| formula | functional | activation barrier from the adsorbed reactant [eV] |
|---|---|---|
| dissociation of adsorbed HCO into adsorbed CH and O on Ru(10-11) | RPBE//rev-vdW-DF2 | 0.59 |